DFT results

| Crystal | Symmetry | System | Theory | Remark | Result |
|---|---|---|---|---|---|
| wurtzite GaN | P63mc | O on N's site next to a vacancy of N, in its lowest form at each charge | HSE06 hybrid DFT | not checked against measurements | formation energy relative to the unstrained crystal at -1.5% hydrostatic volume strain, defect charge 0 -31 meV; formation energy relative to the unstrained crystal at +1.5% hydrostatic volume strain, defect charge 0 17 meV; change in defect formation energy at -2% biaxial strain in the (001) plane for charge state 0 -178 meV; change in defect formation energy at +2% biaxial strain in the (001) plane for charge state 0 -71 meV; formation energy at -1% strain under [100] uniaxial stress relative to the unstrained crystal, charge state 0, energetically most favourable orientation -106 meV; formation energy at +1% strain under [100] uniaxial stress relative to the unstrained crystal, charge state 0, energetically most favourable orientation -45 meV |
| quartz (silica) | No. 154 | Re on the Si site, most stable geometry for each charge state | HSE06 hybrid DFT | the supercell may bias an open shell's anisotropy; not checked against measurements | formation energy change ΔE_form at the VBM for defect charge +1 and a -1.5% hydrostatic change in cell volume 19 meV; formation energy change ΔE_form at the VBM for defect charge +1 and a +1.5% hydrostatic change in cell volume -14 meV; strain-induced shift in formation energy under -2% in-plane biaxial strain on (001), q = +1, E_F = E_VBM 17 meV; strain-induced shift in formation energy under +2% in-plane biaxial strain on (001), q = +1, E_F = E_VBM -11 meV; change in defect formation energy at -1% strain under uniaxial stress along [100] for charge state +1, most favorable orientation, Fermi level at the VBM -10 meV; change in defect formation energy at +1% strain under uniaxial stress along [100] for charge state +1, most favorable orientation, Fermi level at the VBM -4 meV |
| beta-silicon carbide | - | C on the Si site, most stable geometry for each charge state | HSE06 hybrid DFT | not checked against measurements | formation energy relative to the unstrained crystal at -1.5% hydrostatic volume strain, defect charge 0 -222 meV; formation energy relative to the unstrained crystal at +1.5% hydrostatic volume strain, defect charge 0 214 meV; change in defect formation energy at -2% biaxial strain in the (001) plane for charge state 0 -393 meV; change in defect formation energy at +2% biaxial strain in the (001) plane for charge state 0 378 meV; formation energy change ΔE_form of the defect in charge state 0 (uniaxial stress ∥ [110], -1% strain) -104 meV; formation energy change ΔE_form of the defect in charge state 0 (uniaxial stress ∥ [110], +1% strain) 100 meV |
| wurtzite aluminum nitride | - | H at an interstitial site next to H at an interstitial site, most stable geometry for each charge state | HSE06 hybrid DFT | the pair may not be bound; not checked against measurements | formation energy change ΔE_form at the VBM for defect charge -2 and a -1.5% hydrostatic change in cell volume 162 meV; formation energy change ΔE_form at the VBM for defect charge -2 and a +1.5% hydrostatic change in cell volume -163 meV; strain-induced shift in formation energy under -2% in-plane biaxial strain on (001), q = -2, E_F = E_VBM 499 meV; strain-induced shift in formation energy under +2% in-plane biaxial strain on (001), q = -2, E_F = E_VBM -563 meV; change in defect formation energy at -1% strain under uniaxial stress along [100] for charge state -2, most favorable orientation, Fermi level at the VBM 104 meV; change in defect formation energy at +1% strain under uniaxial stress along [100] for charge state -2, most favorable orientation, Fermi level at the VBM -103 meV |
| hexagonal La2O3 | P-3m1 | F on O's site next to Si on La's site, in its lowest form at each charge | HSE06 hybrid DFT | not checked against measurements | formation energy change ΔE_form at the VBM for defect charge +2 and a -1.5% hydrostatic change in cell volume 2 meV; formation energy change ΔE_form at the VBM for defect charge +2 and a +1.5% hydrostatic change in cell volume -23 meV; strain-induced shift in formation energy under -2% in-plane biaxial strain on (001), q = +2, E_F = E_VBM -474 meV; strain-induced shift in formation energy under +2% in-plane biaxial strain on (001), q = +2, E_F = E_VBM 456 meV; change in defect formation energy at -1% strain under uniaxial stress along [100] for charge state +2, most favorable orientation, Fermi level at the VBM 4 meV; change in defect formation energy at +1% strain under uniaxial stress along [100] for charge state +2, most favorable orientation, Fermi level at the VBM 24 meV |
| rhombohedral perovskite lanthanum aluminate | - | Cu on the Al site, most stable geometry for each charge state | HSE06 hybrid DFT | rough, as the host's stress is far from linear; the supercell may bias an open shell's anisotropy; not checked against measurements | formation energy relative to the unstrained crystal at -1.5% hydrostatic volume strain, defect charge 0 68 meV; formation energy relative to the unstrained crystal at +1.5% hydrostatic volume strain, defect charge 0 -67 meV; change in defect formation energy at +2% biaxial strain in the (001) plane for charge state 0 -178 meV; formation energy at -1% strain under [100] uniaxial stress relative to the unstrained crystal, charge state 0, energetically most favourable orientation 14 meV; formation energy at +1% strain under [100] uniaxial stress relative to the unstrained crystal, charge state 0, energetically most favourable orientation -24 meV |
| α-alumina | No. 167 | F on the O site next to H at an interstitial site, most stable geometry for each charge state | HSE06 hybrid DFT | not checked against measurements | formation energy relative to the unstrained crystal at -1.5% hydrostatic volume strain, defect charge 0 131 meV; formation energy relative to the unstrained crystal at +1.5% hydrostatic volume strain, defect charge 0 -132 meV; formation energy at -1% strain under [100] uniaxial stress relative to the unstrained crystal, charge state 0, energetically most favourable orientation 17 meV; formation energy at +1% strain under [100] uniaxial stress relative to the unstrained crystal, charge state 0, energetically most favourable orientation -107 meV |
| alpha-quartz germanium dioxide | No. 152 | F on the O site next to H at an interstitial site, most stable geometry for each charge state | HSE06 hybrid DFT | the pair may not be bound; not checked against measurements | formation energy change ΔE_form at the VBM for defect charge +2 and a -1.5% hydrostatic change in cell volume -9 meV; formation energy change ΔE_form at the VBM for defect charge +2 and a +1.5% hydrostatic change in cell volume 8 meV; strain-induced shift in formation energy under -2% in-plane biaxial strain on (001), q = +2, E_F = E_VBM -17 meV; change in defect formation energy at -1% strain under uniaxial stress along [100] for charge state +2, most favorable orientation, Fermi level at the VBM -42 meV; change in defect formation energy at +1% strain under uniaxial stress along [100] for charge state +2, most favorable orientation, Fermi level at the VBM -22 meV |
| bixbyite In2O3 | Ia-3 | vacancy of In, in its lowest form at each charge | HSE06 hybrid DFT | the supercell may bias an open shell's anisotropy; not checked against measurements | formation energy relative to the unstrained crystal at -1.5% hydrostatic volume strain, defect charge 0 40 meV; formation energy relative to the unstrained crystal at +1.5% hydrostatic volume strain, defect charge 0 -57 meV; ΔE_f at -2% biaxial strain in the (001) plane, lowest-energy defect orientation, q = 0 -53 meV; ΔE_f at +2% biaxial strain in the (001) plane, lowest-energy defect orientation, q = 0 -212 meV; formation energy at -1% strain under [110] uniaxial stress relative to the unstrained crystal, charge state 0, energetically most favourable orientation -65 meV; formation energy at +1% strain under [110] uniaxial stress relative to the unstrained crystal, charge state 0, energetically most favourable orientation -62 meV |
| fluorite-type nickel disilicide | - | Ga on the Si site | DFT (PBEsol) | not checked against measurements | hydrostatic strain-induced shift in formation energy at ΔV/V = -1.5% 16 meV; hydrostatic strain-induced shift in formation energy at ΔV/V = +1.5% -16 meV; change in defect formation energy at -2% biaxial strain in the (001) plane 23 meV; change in defect formation energy at +2% biaxial strain in the (001) plane 12 meV; ΔE^f (σ ∥ [100], ε = -1%) 5 meV; ΔE^f (σ ∥ [100], ε = +1%) 1 meV |
| fluorite-type cobalt disilicide | - | W on the Co site | DFT (PBEsol) | not checked against measurements | hydrostatic strain-induced shift in formation energy at ΔV/V = -1.5% 191 meV; hydrostatic strain-induced shift in formation energy at ΔV/V = +1.5% -185 meV; ΔE_f at -2% biaxial strain in the (001) plane, lowest-energy defect orientation -17 meV; ΔE_f at +2% biaxial strain in the (001) plane, lowest-energy defect orientation -558 meV; formation enthalpy change with uniaxial loading along [100] to -1% strain, for the preferred defect orientation -93 meV; formation enthalpy change with uniaxial loading along [100] to +1% strain, for the preferred defect orientation -92 meV |
| cubic zirconium nitride | - | In on the Zr site | DFT (PBEsol) | not checked against measurements | hydrostatic strain-induced shift in formation energy at ΔV/V = -1.5% 49 meV; hydrostatic strain-induced shift in formation energy at ΔV/V = +1.5% -51 meV; change in defect formation energy at -2% biaxial strain in the (001) plane 79 meV; change in defect formation energy at +2% biaxial strain in the (001) plane -138 meV; ΔE^f (σ ∥ [100], ε = -1%) 18 meV; ΔE^f (σ ∥ [100], ε = +1%) -27 meV |